First-principles data

## regular Si-O bond adjacent to the SiO2/Si(001) interface, 0.7 Å into the amorphous SiO2 from interface 1, total charge 0, reaction: among the atoms of Si-O + HCl, a step that breaks Cl-H and forms Si-Cl and O-H
RPBE results
remark: one path at one site in one model; a more direct path may be much lower; not checked against measurements
transition-state energy relative to the isolated neutral site and gas-phase HCl: 2.11 eV